Computed values

β-Si3N4 in P63/m, P on Si's site next to interstitial H, net spin 0 μB at charge 0 and 1 μB at charge -1
functional: DFT-HSE06
remark: it has rearranged away from the named sites; one charge is never the lowest (negative U)
configuration-coordinate difference ΔQ between the q = 0 and q = -1 equilibrium geometries: 3.04 amu^½ Å
largest atom displacement on changing charge state, 0/-1: 0.44 angstrom

4H-SiC, interstitial molybdenum atom (Mo_i), net spin 1 μB at charge +1 and 0 μB at charge 0
functional: DFT-r2SCAN
configuration-coordinate difference ΔQ between the q = +1 and q = 0 equilibrium geometries: 1.10 amu^½ Å
largest atom displacement on changing charge state, +1/0: 0.08 angstrom

monoclinic HfO2 in P21/c, Te on O's site, on the O site with 3 Hf neighbours at a mean 2.08 Å, net spin 0 μB at charge +2 and 1 μB at charge +1
functional: HISS
remark: it has rearranged away from the named sites; one charge is never the lowest (negative U)
configuration-coordinate difference ΔQ between the q = +2 and q = +1 equilibrium geometries: 5.88 amu^½ Å
largest atom displacement on changing charge state, +2/+1: 0.36 angstrom

diamond cubic Si in Fd-3m, In on Si's site, net spin 1 μB at charge 0 and 0 μB at charge -1
functional: HISS
configuration-coordinate difference ΔQ between the q = 0 and q = -1 equilibrium geometries: 1.34 amu^½ Å
largest atom displacement on changing charge state, 0/-1: 0.08 angstrom

quartz (SiO2) in P3221, #154, arsenic on the silicon site paired with an interstitial hydrogen atom (As_Si–H_i), net spin 0 μB at charge 0 and 1 μB at charge -1
functional: DFT-r2SCAN
remark: it has rearranged away from the named sites; one charge is never the lowest (negative U)
configuration-coordinate difference ΔQ between the q = 0 and q = -1 equilibrium geometries: 8.73 amu^½ Å
largest atom displacement on changing charge state, 0/-1: 1.08 angstrom

GaN, manganese on the gallium site (Mn_Ga), net spin 4 μB at charge 0 and 5 μB at charge -1
functional: DFT-r2SCAN
configuration-coordinate difference ΔQ between the q = 0 and q = -1 equilibrium geometries: 1.16 amu^½ Å
largest atom displacement on changing charge state, 0/-1: 0.15 angstrom